DFT results

| formula | system | functional | remark | estimated residual outward kinetic energy of Mo after escape, for a recoil energy of 16.71 eV [eV] |
|---|---|---|---|---|
| initially bare Mo(110), then modified (added N: 7.2 per nm²) | recoil ejection of MoN from the surface, kick along the outward normal to the group MoN as a whole with ligands that it shared with its neighbours, which has 10 Mo-Mo, 1 Mo-N and 2 N-Mo bonds to the surface and whose Mo lies 1.01 Å below the highest atom, 0.84 nm² cell at 0 K | r2SCAN molecular dynamics | not checked against measurements | 2.35 |